First-principles data

At the r2SCAN + SOC level, monoclinic intermetallic CoPd4Pt3 (C2/m, no. 12) shows a mL(Co) with the spin axis along [1 0 0.91] of 0.065 μB and a m_orb(Co) for M ∥ b of 0.073 μB.
At the r2SCAN + SOC level, orthorhombic intermetallic Fe5Al (Cmmm, no. 65) shows a m_orb(Al) for M ∥ a of -0.002 μB and a m_orb(Al) for M ∥ b of -0.002 μB.
According to r2SCAN + SOC, tetragonal intermetallic Ta8Mn (I4/mmm, no. 139) has a m_orb(Mn) for M ∥ a of -0.047 μB.
According to r2SCAN + SOC, ScFe3Co8Ga4 (R-3m) has a m_orb(Sc) for M ∥ a of -0.005 μB.
At the r2SCAN + SOC level, tetragonal intermetallic ScHf5Fe4 (P4/mmm, no. 123) shows a scandium orbital moment m_orb for S ∥ c of 0.011 μB and a m_orb(Sc) for M ∥ a of -0.051 μB.
According to r2SCAN + SOC, MgCoCrS4 (Imma) has a m_orb(Cr) for M ∥ b of -0.017 μB and a m_orb(Cr) for M ∥ a of -0.016 μB.
According to r2SCAN + SOC, orthorhombic manganese telluride MnTe (Pnma, no. 62) has a manganese orbital moment m_orb for S ∥ c of 0.036 μB and a m_orb(Mn) for M ∥ b of 0.027 μB.
According to r2SCAN + SOC, hexagonal intermetallic Hf2VAl3 (P6_3/mmc, no. 194) has a hafnium orbital moment m_orb for S ∥ c of -0.031 μB and a m_orb(Hf) for M ∥ a of -0.035 μB.
According to r2SCAN + SOC, hexagonal potassium manganese fluoride K2MnF6 (P6_3mc, no. 186) has a m_orb(Mn) for M ∥ a of -0.015 μB.
According to r2SCAN + SOC, monoclinic CGe2Mn2Sc2 (C2/m, no. 12) has a m_orb(Mn) for M ∥ b of 0.008 μB and a mL(Mn) with the spin axis along [0.23 0 1] of 0.006 μB.
According to r2SCAN + SOC, Mn2RhAu (Pmmm) has a manganese orbital moment m_orb for S ∥ c of 0.006 μB and a m_orb(Mn) for M ∥ b of 0.011 μB.
At the r2SCAN + SOC level, ScZrFeCo (P4mm) shows an iron orbital moment m_orb for S ∥ c of 0.028 μB and a m_orb(Fe) for M ∥ a of 0.035 μB.
At the r2SCAN + SOC level, cubic intermetallic CoRhZnSn (F-43m, no. 216) shows a rhodium orbital moment m_orb for S ∥ c of 0.000 μB and a m_orb(Rh) for M ∥ a of 0.005 μB.
At the r2SCAN + SOC level, TaMo3Fe8 (P3m1) shows a tantalum orbital moment m_orb for S ∥ c of 0.012 μB and a m_orb(Ta) for M ∥ a of 0.012 μB.
At the r2SCAN + SOC level, tetragonal intermetallic TiCoIn5 (P4/mmm, no. 123) shows a titanium orbital moment m_orb for S ∥ c of -0.044 μB and a m_orb(Co) for M ∥ a of 0.080 μB.
At the r2SCAN + SOC level, tetragonal intermetallic FeAgZn (P4/nmm, no. 129) shows an iron orbital moment m_orb for S ∥ c of 0.063 μB and a m_orb(Fe) for M ∥ a of 0.050 μB.
According to r2SCAN + SOC, tetragonal intermetallic V4CrCo (P4/mmm, no. 123) has a chromium orbital moment m_orb for S ∥ c of -0.003 μB.
At the r2SCAN + SOC level, Fe2Pt (Pnma) shows a m_orb(Pt) for M ∥ a of 0.091 μB and a platinum orbital moment m_orb for S ∥ c of 0.089 μB.
According to r2SCAN + SOC, tetragonal gadolinium bismuth vanadium oxide GdBiV2O8 (I-4m2, no. 119) has a gadolinium orbital moment m_orb for S ∥ c of 0.014 μB and a m_orb(Gd) for M ∥ a of 0.014 μB.
According to r2SCAN + SOC, rhombohedral intermetallic Ti2Co2Sn (R-3m, no. 166) has a titanium orbital moment m_orb for S ∥ c of -0.015 μB and a m_orb(Ti) for M ∥ a of -0.012 μB.
According to r2SCAN + SOC, monoclinic intermetallic Co2Pd3Pt (C2/m, no. 12) has a μ_orb of Pt (spins ∥ [1 0 −2]) of 0.121 μB.
At the r2SCAN + SOC level, monoclinic intermetallic La2CoAgGa (P2_1/m, no. 11) shows a mL(Co) with the spin axis along [1 0 0.19] of 0.075 μB and a μ_orb of Co (spins ∥ [104]) of 0.065 μB.
At the r2SCAN + SOC level, tetragonal intermetallic TiCo3Ir2Al2 (P-4m2, no. 115) shows a titanium orbital moment m_orb for S ∥ c of -0.013 μB, an iridium orbital moment m_orb for S ∥ c of 0.020 μB and a m_orb(Ti) for M ∥ a of -0.013 μB.
According to r2SCAN + SOC, rhombohedral intermetallic LaZr2Fe9 (R-3m, no. 166) has a lanthanum orbital moment m_orb for S ∥ c of -0.008 μB, a zirconium orbital moment m_orb for S ∥ c of -0.023 μB, a m_orb(La) for M ∥ a of -0.013 μB and a m_orb(Zr) for M ∥ a of -0.022 μB.
According to r2SCAN + SOC, orthorhombic intermetallic MnCu6Sn (Amm2, no. 38) has a m_orb(Mn) for M ∥ b of 0.013 μB and a manganese orbital moment m_orb for S ∥ c of 0.010 μB.
According to r2SCAN + SOC, tetragonal intermetallic Y2CoRh (P4/mmm, no. 123) has an yttrium orbital moment m_orb for S ∥ c of -0.007 μB, a rhodium orbital moment m_orb for S ∥ c of 0.023 μB, a m_orb(Y) for M ∥ a of -0.006 μB and a m_orb(Rh) for M ∥ a of 0.005 μB.
At the r2SCAN + SOC level, triclinic calcium chromium oxide CaCrO3 (P-1, no. 2) shows a mL(Cr) with the spin axis along [−0.26 0.16 1] of -0.038 μB and a mL(Cr) with the spin axis along [1 −0.71 0.72] of -0.030 μB.
At the r2SCAN + SOC level, orthorhombic intermetallic Mn2Ru3Al (Cmmm, no. 65) shows a manganese orbital moment m_orb for S ∥ c of 0.027 μB and a m_orb(Mn) for M ∥ a of 0.026 μB.
At the r2SCAN + SOC level, CoRhZnGe (F-43m) shows a cobalt orbital moment m_orb for S ∥ c of 0.038 μB and a m_orb(Co) for M ∥ a of 0.050 μB.
According to r2SCAN + SOC, rhombohedral In2MnS2Se2 (R3m, no. 160) has a μ_orb of Mn (spins ∥ [4 2 −1]) of 0.016 μB and a m_orb(Mn) for M ∥ b of 0.012 μB.
According to r2SCAN + SOC, tetragonal MnO7Ra2Si2 (P-42_1m, no. 113) has a manganese orbital moment m_orb for S ∥ c of 0.002 μB and a m_orb(Mn) for M ∥ a of 0.001 μB.
At the r2SCAN + SOC level, MgCoSb (R-3m) shows a mL(Co) with the spin axis along [−0.30 −0.59 1] of 0.059 μB.